DFT results

According to PBE, BaSrRu2O6 (Pmma, #51) (Pmma order with 67% unlike pairs) (remark: doubtful) has a density of states within about 0.4 eV of the Fermi energy of 0.834 states/eV per atom.
At the rVV10 level, Ta3CS2 (Amm2) shows a density of states within about 0.4 eV of the Fermi energy of 0.492 states/eV per atom.
At the PBEsol level, dicopper tin trisulfide (Cu2SnS3) (Cm, #8) shows a density of states within about 0.4 eV of the Fermi energy of 0.353 states/eV per atom.
According to PBE, Ta3Mo3C4 (P3m1, #156) has a density of states within about 0.4 eV of the Fermi energy of 0.479 states/eV per atom.
According to TPSS, Hf2TiNbN4 (P2/m) has a density of states within about 0.4 eV of the Fermi energy of 0.365 states/eV per atom.
At the PBEsol level, Ag3CdNiSe4 (P-43m, #215) (spins alternating (001) planes) shows a density of states within about 0.4 eV of the Fermi energy of 0.756 states/eV per atom and a largest on-site spin moment of 0.481 μ_B.
At the PBE level, TiV2NbO8 (Cmm2) (+3.38% shear strain between [001] and [100]) shows a density of states within about 0.4 eV of the Fermi energy of 0.372 states/eV per atom, a spin polarization ratio near the Fermi energy of 87.87 % and a largest on-site spin moment of 1.068 μ_B.
At the BLYP level, orthorhombic La-123 shows a density of states within about 0.4 eV of the Fermi energy of 0.470 states/eV per atom.
At the PBEsol level, Pd2GeSi (Cm) (on the lattice of Ni2GeSi) shows a density of states within about 0.4 eV of the Fermi energy of 0.200 states/eV per atom.
At the rSCAN level, W4Mo2Ir3Ag3 (Pm) shows a density of states within about 0.4 eV of the Fermi energy of 0.617 states/eV per atom.
According to rev-vdW-DF2, alpha-silver difluoride has a density of states within about 0.4 eV of the Fermi energy of 0.561 states/eV per atom.
According to AM05, Ir3Ge7-type molybdenum antimonide (at 3 GPa) (remark: doubtful) has a density of states within about 0.4 eV of the Fermi energy of 0.716 states/eV per atom.
According to PBE, La4PbSb2 (I-42d, #122) (remark: doubtful: the average over energy may be far from the value at the Fermi level itself, and can even change the other way) has a density of states within about 0.4 eV of the Fermi energy of 0.882 states/eV per atom.
According to PBEsol, palladium(II) selenide (PdSe) (P4_2/m, #84) (+2% uniaxial strain along [100], other dimensions held) has a density of states within about 0.4 eV of the Fermi energy of 0.232 states/eV per atom, a total energy per atom referenced to zero strain of 3.325 meV/atom and a uniaxial stress (+ tensile, − compressive) of 2.763 GPa.
At the MS2 level, antimony (Sb) (P6/mmm, #191) (at 1 GPa) shows a density of states within about 0.4 eV of the Fermi energy of 0.579 states/eV per atom.
At the LDA level, TaVSe5 (Pmc2_1, #26) shows a density of states within about 0.4 eV of the Fermi energy of 0.539 states/eV per atom, a spin polarization ratio near the Fermi energy of 27.85 % and a largest on-site spin moment of 1.065 μ_B.
According to r²SCAN, VPt2Si3 (Pmc2_1, #26) (-2.4% biaxial strain in the (001) plane) has a density of states within about 0.4 eV of the Fermi energy of 0.305 states/eV per atom, a total energy per atom referenced to zero strain of 20.61 meV/atom and an average in-plane stress (tensile positive) of -9.938 GPa.
At the PBEsol level, Fe9PtPdNi (Amm2, #38) (-3% biaxial strain in the (100) plane) shows a density of states within about 0.4 eV of the Fermi energy of 1.175 states/eV per atom, a spin polarization ratio near the Fermi energy of -31.55 %, a largest on-site spin moment of 2.586 μ_B and an average in-plane stress (tensile positive) of -4.175 GPa.
At the PBE level, VNbC2 (R-3m, #166) shows a density of states within about 0.4 eV of the Fermi energy of 0.468 states/eV per atom.
At the PBEsol level, WTiO4 (Pmmm) shows a density of states within about 0.4 eV of the Fermi energy of 0.451 states/eV per atom.
According to PBE, MgMn6Ga3As3 (P-6m2, #187) (+1.6% biaxial strain in the (0001) plane) has a density of states within about 0.4 eV of the Fermi energy of 0.570 states/eV per atom, a spin polarization ratio near the Fermi energy of -19.10 %, a largest on-site spin moment of 2.213 μ_B, a total energy per atom referenced to zero strain of 6.018 meV/atom and an average in-plane stress (tensile positive) of 4.064 GPa.
According to revPBE, HfSiCSn (Cm, #8) (at 0.5 GPa) has a density of states within about 0.4 eV of the Fermi energy of 0.502 states/eV per atom.
According to PBEsol, Mn6Pt5Ni (Pmmm, #47) has a density of states within about 0.4 eV of the Fermi energy of 0.543 states/eV per atom, a spin polarization ratio near the Fermi energy of -10.85 % and a largest on-site spin moment of 3.799 μ_B.
According to optB88-vdW, W2Sn2SeTe7 (Pm, #6) has a density of states within about 0.4 eV of the Fermi energy of 0.549 states/eV per atom.